First-principles data

At the optB86b-vdW on r²SCAN geometries level, Ni solute in rhodium (space group #225) (remark: the same calculation in r2SCAN missed its lab check on differences between solutes) shows an equilibrium activation energy for diffusion by the vacancy mechanism, relative to its most stable site of 3.63 eV.
According to r²SCAN, Ti solute in rhenium (space group #194) (remark: this method missed its lab check on differences between solutes) has an equilibrium activation energy for diffusion by the vacancy mechanism, relative to its most stable site of 4.61 eV.
According to r²SCAN, Si solute in titanium (space group #194) (remark: this method missed its lab check on differences between solutes) has an equilibrium activation energy for diffusion by the vacancy mechanism, relative to its most stable site of 3.41 eV.
At the r²SCAN level, Mo solute in niobium (space group #229) (remark: this method missed its lab check on differences between solutes) shows an equilibrium activation energy for diffusion by the vacancy mechanism, relative to its most stable site of 3.95 eV.
At the RPBE on r²SCAN geometries level, W solute in zirconium (space group #194) (remark: the same calculation in r2SCAN missed its lab check on differences between solutes) shows an equilibrium activation energy for diffusion by the vacancy mechanism, relative to its most stable site of 2.69 eV.
At the optB86b-vdW on r²SCAN geometries level, dissolved Hf in Ir (space group Fm-3m) (remark: the same calculation in r2SCAN missed its lab check on differences between solutes) shows an equilibrium activation energy for diffusion by the vacancy mechanism, relative to its most stable site of 4.21 eV.
According to PBEsol on r²SCAN geometries, Na solute in molybdenum (space group #229) (remark: the same calculation in r2SCAN missed its lab check on differences between solutes) has an equilibrium activation energy for diffusion by the vacancy mechanism, relative to its most stable site of 4.00 eV.
At the optB86b-vdW on r²SCAN geometries level, Co solute in ruthenium (space group #194) (remark: the same calculation in r2SCAN missed its lab check on differences between solutes) shows an equilibrium activation energy for diffusion by the vacancy mechanism, relative to its most stable site of 4.86 eV.
According to optB86b-vdW on r²SCAN geometries, Al solute in tungsten (space group #229) (remark: the same calculation in r2SCAN missed its lab check on differences between solutes) has an equilibrium activation energy for diffusion by the vacancy mechanism, relative to its most stable site of 5.02 eV.
At the optB86b-vdW on r²SCAN geometries level, Co solute in tantalum (space group #229) (remark: the same calculation in r2SCAN missed its lab check on differences between solutes) shows an equilibrium activation energy for diffusion by the vacancy mechanism, relative to its most stable site of 4.31 eV.
According to RPBE on r²SCAN geometries, Ag solute in copper (space group #225) (remark: the same calculation in r2SCAN missed its lab check on differences between solutes) has an equilibrium activation energy for diffusion by the vacancy mechanism, relative to its most stable site of 1.51 eV.